Simulation summary

Pd₃SbTi₂ (space group C2/m) by r2SCAN -> ρλ figure of merit along the worst transport axis 28.6 ×10⁻¹⁶ Ω m², spin polarisation of the current 12 %
Ag₂In₂Sr (space group I4/mmm) by r2SCAN -> ρλ figure of merit along the worst transport axis 18.2 ×10⁻¹⁶ Ω m²
AsCuGeHf (space group P4/nmm) by r2SCAN -> ρλ figure of merit along the worst transport axis 97.4 ×10⁻¹⁶ Ω m²
stage-2 C₁₂Li by r2SCAN+rVV10 -> ρλ figure of merit along the worst transport axis 52.5 ×10⁻¹⁶ Ω m²
Ga₃La₂Pd₂ (space group C2/m) by r2SCAN -> ρλ figure of merit along the worst transport axis 21.9 ×10⁻¹⁶ Ω m²
CrNiS₄Ti (space group Imma) by r2SCAN -> ρλ figure of merit along the worst transport axis 175 ×10⁻¹⁶ Ω m², spin polarisation of the current 72 %
Ba₂Bi₂In (space group P4/mbm) by r2SCAN+rVV10 -> ρλ figure of merit along the worst transport axis 63.0 ×10⁻¹⁶ Ω m²
Ti3GaC (space group P2/m) by r2SCAN -> ρλ figure of merit along the worst transport axis 24.7 ×10⁻¹⁶ Ω m²
HfTiW (space group Imma) by r2SCAN -> ρλ figure of merit along the worst transport axis 13.1 ×10⁻¹⁶ Ω m²
CoGa₄Ir₃ (space group I4/mmm) by r2SCAN -> ρλ figure of merit along the worst transport axis 27.3 ×10⁻¹⁶ Ω m²
YRu2RhB2 (space group Cmmm) by r2SCAN -> ρλ figure of merit along the worst transport axis 18.1 ×10⁻¹⁶ Ω m²
AlCoNi₂ (space group I4/mmm) by r2SCAN -> ρλ figure of merit along the worst transport axis 12.2 ×10⁻¹⁶ Ω m², spin polarisation of the current 69 %
MoPt₅ (space group Cmmm) by r2SCAN -> ρλ figure of merit along the worst transport axis 14.7 ×10⁻¹⁶ Ω m², spin polarisation of the current 15 %
InRu₄Sn₆ (space group I4̄2m) by r2SCAN -> ρλ figure of merit along the worst transport axis 71.1 ×10⁻¹⁶ Ω m²
Ag₅Pt₆ (space group C2/m) by r2SCAN -> ρλ figure of merit along the worst transport axis 24.5 ×10⁻¹⁶ Ω m²
Ba4Ga3Si (space group Pmm2) by r2SCAN -> ρλ figure of merit along the worst transport axis 170 ×10⁻¹⁶ Ω m²